Calculated properties

Crystal  Case  Functional  Remark  Lowest-formation-energy charge state with the Fermi level at the valence band edge of amorphous ZrO₂ [e]  Stable charge state at the CBM of amorphous ZrO₂ [e]
an O vacancy near the interface of amorphous ZrO2 on amorphous Al2O3  1.8 Å into the amorphous ZrO2 from interface 1, at a site bonded to 4 Zr  HISS  one site in one model; shallow levels aren't counted; a lower structure may be missing  2  0.00